Computed values

We ran r2SCAN+rVV10 on aniline adsorbed on alpha-cristobalite SiO2(101) with a surface Cl concentration of 4.9 atoms nm⁻² (1.63 nm² cell) and found that its nearest-neighbour distance from the molecule's H to surface Cl is 2.64 angstrom and its net Bader charge on the adsorbed molecule is 0.00 e.

When H2 adsorbed on β-Si3N4(0001) with 6.0 OH and 6.0 NH per nm², carrying the product of O-H* + MoCl5 → O-MoCl4* + HCl (1.50 nm² cell) is calculated with r2SCAN+rVV10 (remark: the precursor's own reaction is doubtful; the slab has a lower form), the nearest-neighbour distance from the molecule's H to surface Cl is 3.34 angstrom and the net Bader charge on the adsorbed molecule is 0.00 e.